Computed values

When the reaction Si-C + H2O → Si-OH + H-C of one molecule with one Si-C bond in amorphous SiCN:H dielectric whose H atomic fraction is 39% (represented by Si36N22C28H54) (at one 1.85 Å bond picked as typical, with the attacked Si bonded to 1 H, 1 N and 2 C, and the leaving C to 1 H and 3 Si at angles of 106°, 110° and 116° to the bond) is calculated with r2SCAN+rVV10 (remark: the glass is a bond-switching model), the ZPE(pre-reaction complex) − ZPE(free molecule) − ZPE(empty glass) is 0.09 eV, the ZPE correction to the barrier measured from the separated reactants (free gas and empty glass) is -0.05 eV and the ZPE(products) − ZPE(free reactant molecule) − ZPE(empty glass) is 0.13 eV.
When the reaction Si-O + HF → Si-F + H-O of one molecule with one Si-O bond in organosilicate glass (SiCOH) with two methyl groups to three Si (modelled as Si27C18O45H54) (at one 1.63 Å bond picked for a low transition state, with the attacked Si bonded to 3 O and 1 C, and the leaving O to 2 Si at an angle of 134° to the bond) is calculated with r2SCAN+rVV10 (remark: the glass is a bond-switching model), the ZPE(pre-reaction complex) − ZPE(free molecule) − ZPE(empty glass) is 0.08 eV and the ZPE(products) − ZPE(free reactant molecule) − ZPE(empty glass) is 0.09 eV.
When the reaction Si-O + H2O → Si-OH + H-O of one molecule with one Si-O bond in vitreous Si2N2O (at one 1.61 Å bond picked as typical, with the attacked Si bonded to 3 O and 1 N, and the leaving O to 2 Si at an angle of 122° to the bond) is calculated with r2SCAN+rVV10 (remark: a learned potential made the glass), the ZPE(pre-reaction complex) − ZPE(free molecule) − ZPE(empty glass) is 0.12 eV.
We ran r2SCAN+rVV10 on the reaction Si-Si + HF → Si-F + H-Si of one molecule with one Si-Si bond in amorphous SiOₓ with x = 1.75 (modelled as Si40O70) (at one 2.37 Å bond picked for a low transition state, with the attacked Si bonded to 3 O and 1 Si, and the leaving Si to 3 O and 1 Si at angles of 107°, 110° and 112° to the bond) (remark: the glass is a bond-switching model) and found that its ZPE(pre-reaction complex) − ZPE(free molecule) − ZPE(empty glass) is 0.07 eV and its ZPE(products) − ZPE(free reactant molecule) − ZPE(empty glass) is 0.09 eV.
We ran r2SCAN+rVV10 on the reaction Si-O + HF → Si-F + H-O of one molecule with one Si-O bond in amorphous SiO2 with one OH group to six Si (modelled as Si36O75H6) (at one 1.62 Å bond picked for a low product, with the attacked Si bonded to 4 O, and the leaving O to 2 Si at an angle of 138° to the bond) (remark: the glass is a bond-switching model) and found that its ZPE(pre-reaction complex) − ZPE(free molecule) − ZPE(empty glass) is 0.07 eV, its ZPE correction to the barrier measured from the separated reactants (free gas and empty glass) is -0.01 eV and its ZPE(products) − ZPE(free reactant molecule) − ZPE(empty glass) is 0.09 eV.
When the reaction Si-N + HCl → Si-Cl + H-N of one molecule with one Si-N bond in amorphous SiOCN with 11 at.% H (Si40O40N18C10H14 model) (at one 1.74 Å bond picked as typical, with the attacked Si bonded to 3 O and 1 N, and the leaving N to 1 H and 2 Si at angles of 107° and 139° to the bond) is calculated with r2SCAN+rVV10 (remark: the glass is a bond-switching model), the ZPE(pre-reaction complex) − ZPE(free molecule) − ZPE(empty glass) is 0.05 eV.
When the reaction Si-H + NH3 → Si-NH2 + H2 of one molecule with one Si-H bond in hydrogenated amorphous silicon nitride (SiN:H) with 20% H (modelled as Si44N62H26) (at one 1.46 Å bond picked as typical, with the attacked Si bonded to 1 H and 3 N, and the leaving H to 1 Si) is calculated with r2SCAN+rVV10 (remark: the glass is a bond-switching model), the ZPE(pre-reaction complex) − ZPE(free molecule) − ZPE(empty glass) is 0.07 eV, the ZPE correction to the barrier measured from the separated reactants (free gas and empty glass) is -0.06 eV and the ZPE of products minus ZPE of reactants (free gas and empty glass as reactants, by-product removed to the gas phase) is -0.18 eV.
When the reaction P-O + HCl → P-Cl + H-O of one molecule with one P-O bond in phosphosilicate glass with one P to eight Si (modelled as Si32P4O74) (at one 1.57 Å bond picked as typical, with the attacked P bonded to 4 O, and the leaving O to 1 P and 1 Si at an angle of 134° to the bond) is calculated with r2SCAN+rVV10 (remark: the glass is a bond-switching model), the ZPE(pre-reaction complex) − ZPE(free molecule) − ZPE(empty glass) is 0.05 eV and the ZPE(products) − ZPE(free reactant molecule) − ZPE(empty glass) is 0.13 eV.